Q: What does PET-MAD-S 1.6 (machine-learned potential) give for Zn2InN (space group Cmcm, No. 63)?
A: The E_form is 0.08 eV/atom.

Task: estimate the r2SCAN result for HfNbCr2Mo4 (space group P4/mmm, No. 123).
Answer: E_form 0.16 eV/atom

Task: estimate the LDA result for AgAuSn8 (space group C222, No. 21).
Answer: E_form -0.06 eV/atom

Q: What does PBE give for ordered HfGe0.5Si0.5O4 (space group I-4, No. 82)?
A: The E_form is -2.84 eV/atom.

Q: What does r2SCAN give for SnBeSe2 (space group R-3m, No. 166)?
A: The E_form is -0.26 eV/atom.

Q: What does PBEsol give for ordered SnS0.2Se0.4Te0.4 (space group Cm, No. 8)?
A: The E_form is -0.38 eV/atom.

Task: estimate the PET-MAD-S 1.6+D3(BJ) (machine-learned potential) result for CsAu3PCl (space group P3m1, No. 156) (remark: doubtful: it relaxed to a cell whose proportions differ from the given one's by over 8%).
Answer: E_form -0.42 eV/atom

Task: estimate the PBEsol result for Cd3SSe2 (space group I4/mmm, No. 139).
Answer: E_form -0.48 eV/atom

Task: estimate the LDA result for CsNSe (space group Amm2, No. 38).
Answer: E_form 0.14 eV/atom

Q: What does PBE+U give for Pb2NiVO6 (space group C2/m)?
A: The E_form is -1.65 eV/atom.

Q: What does LDA give for Ba2LaSbO6 (space group C2/m, No. 12) (remark: doubtful: it includes the strain energy of another functional's geometry)?
A: The E_form is -2.94 eV/atom.

Task: estimate the SevenNet-l3i5 (machine-learned potential) result for Pt3NiTe4 (space group R3m, No. 160) (remark: doubtful: it includes the strain energy of another functional's geometry).
Answer: E_form -0.31 eV/atom

Q: What does PBE give for Mo3Ru4NiB2 (space group P4/mbm, No. 127)?
A: The E_form is -0.10 eV/atom.

Q: What does PW91 give for AuAg3Sn4 (space group P2/m, No. 10)?
A: The E_form is 0.02 eV/atom.

Task: estimate the PBE result for Hf3TaFe8 (space group P3m1, No. 156).
Answer: E_form -0.29 eV/atom

Task: estimate the PET-OMat-S+D3(BJ) (machine-learned potential) result for As2SeTe2 (space group C2/m, No. 12).
Answer: E_form 0.00 eV/atom

Q: What does PBE+D3(BJ) give for Bi2SeTe2 (space group R3m, No. 160)?
A: The E_form is -0.27 eV/atom.
As measured, Bi2SeTe2 (R-3m) has a formation enthalpy of -0.232 eV/atom.

Q: What does PBE give for Mo3WS8 (space group P-6m2) (remark: doubtful: it includes the strain energy of another functional's geometry)?
A: The E_form is -0.86 eV/atom.

Q: What does PBE+D3(BJ) give for PbSiN2 (space group P3m1, No. 156)?
A: The E_form is -0.16 eV/atom.

Q: What does r2SCAN give for Ge2Sb2Te5 (space group P1) (P1 order with 44% unlike pairs) (remark: doubtful: it includes the strain energy of another functional's geometry)?
A: The E_form is -0.05 eV/atom.
In experiments on Ge2Sb2Te5 (layered tetradymite-like, P-3m1), the formation enthalpy is -96.16 kJ/mol (298 K, silver-saturated, extrapolated from 455-505 K, EMF of galvanic cells).

Q: What does SevenNet-l3i5 (machine-learned potential) give for ordered NbS0.5Se1.5 (space group P-3m1, No. 164) (remark: doubtful: it includes the strain energy of another functional's geometry)?
A: The E_form is -0.85 eV/atom.

Task: estimate the PET-MAD-S 1.6 (machine-learned potential) result for lanthanum monotelluride (space group P6_3/mmc, No. 194).
Answer: E_form -1.76 eV/atom
As measured, LaTe (Fm-3m) has a formation enthalpy of -279.2 kJ/mol (298 K, Knudsen effusion mass spectrometry).

Q: What does AM05 give for Ni3SSe2 (space group P3m1, No. 156) (remark: doubtful: it includes the strain energy of another functional's geometry)?
A: The E_form is -0.20 eV/atom.

Q: What does TPSS give for rock-salt hafnium mononitride (space group Fm-3m, No. 225)?
A: The E_form is -1.85 eV/atom.
When it is measured, the formation enthalpy is -88.24 kcal/mol (cubic).

Q: What does PBE give for NdCr2BAs (space group Cmcm)?
A: The E_form is -0.25 eV/atom.

Task: estimate the MACE-MPA-0 (machine-learned potential) result for Sc4YN5 (space group R-3m, No. 166).
Answer: E_form -1.88 eV/atom

Q: What does rSCAN give for MgCdZnO3 (space group Cmc2_1, No. 36) (remark: doubtful: it includes the strain energy of another functional's geometry)?
A: The E_form is -1.93 eV/atom.

Task: estimate the r2SCAN result for RuNi3Cu2Al4 (space group P3m1, No. 156) (remark: doubtful: it includes the strain energy of another functional's geometry).
Answer: E_form -0.31 eV/atom

Q: What does PBEsol give for L21 Cu2CoSn (remark: not the ground state)?
A: The E_form is 0.17 eV/atom.

Task: estimate the PBEsol result for TaTi2RuSi4 (space group Pmmm, No. 47).
Answer: E_form -0.47 eV/atom

Q: What does RPBE give for ordered AgGa0.5Al0.5O2 (space group C2/m, No. 12)?
A: The E_form is -1.39 eV/atom.

Task: estimate the PBEsol result for Ta2WC3 (space group Cmcm, No. 63).
Answer: E_form -0.39 eV/atom